Computed values

Calculations on an In atom (bonded to 5 O; 2.77 Å from the defect) at interstitial H (charge +1; as a hydroxyl; nearest metals In at 2.5 Å, In at 2.7 Å, In at 2.8 Å, Zn at 2.9 Å and Zn at 3.1 Å) in amorphous In-Ga-Zn oxide (In:Ga:Zn = 2:1:3) with LAK on r²SCAN geometries (remark: such values missed their lab check, which had only other elements; a learned potential made the glass) yield a ¹¹⁵In nuclear quadrupole coupling constant (C_Q) of 239 MHz.